Cu1 O2 Sn1 (space group #194)
functional: PET-OMat-S (machine-learned potential)
lowest optical phonon at the zone centre (negative if imaginary): -51.36 cm⁻¹

S4 Se2 Sn2 Te1 (space group #5)
functional: HSE06+D3(BJ)
bulk modulus: 39 GPa

RuIrGa2 (space group Fm-3m)
functional: LDA
remark: doubtful
mean Fermi velocity: 7.303 10⁵ m/s

Cd1 Mg1 S2 Se2 Zn2 (space group #6)
functional: HSE06
mean distance from S to its 4 nearest neighbours: 2.455 Å